DFT results

monoclinic Co$_2$Ni$_8$PdPt (Pm); PBE; enthalpy of formation: 0.00 eV atom⁻¹
GaAlNAs (P3m1); PBEsol+D3(BJ) (remark: doubtful: it includes the strain energy of another functional's geometry); enthalpy of formation: -0.39 eV atom⁻¹
monoclinic S$_2$Se$_4$Sn$_3$ (C2/m); PBE (remark: doubtful: it includes the strain energy of another functional's geometry); enthalpy of formation: -0.33 eV atom⁻¹
CdZnGa4O8 (F-43m); PBEsol; enthalpy of formation: -1.78 eV atom⁻¹
trigonal TaTi$_2$W$_3$ (P3m1); PET-OMAD-S (machine-learned potential); enthalpy of formation: -0.06 eV atom⁻¹
AlNO4 (I-4); PBEsol (remark: doubtful: it includes the strain energy of another functional's geometry); enthalpy of formation: -1.13 eV atom⁻¹
orthorhombic NiPtSi$_2$ (Pmc2$_1$); PBEsol (remark: doubtful: it includes the strain energy of another functional's geometry); enthalpy of formation: -0.65 eV atom⁻¹
monoclinic Li$_3$Mg$_2$ (C2/m); PET-OMat-S (machine-learned potential); enthalpy of formation: -0.04 eV atom⁻¹
orthorhombic Al$_8$CoCuPt$_2$ (Cmmm); SCAN (remark: doubtful: it includes the strain energy of another functional's geometry); enthalpy of formation: -0.57 eV atom⁻¹
Ta3Nb4VC8 (Cm); r2SCAN+SOC (remark: doubtful: it includes the strain energy of another functional's geometry); enthalpy of formation: -0.25 eV atom⁻¹
rhombohedral HgMgSeTe (R3m); WC (remark: doubtful: it includes the strain energy of another functional's geometry); enthalpy of formation: -0.62 eV atom⁻¹
monoclinic O$_4$SiTi (P2); PBEsol (remark: doubtful: it includes the strain energy of another functional's geometry); enthalpy of formation: -2.94 eV atom⁻¹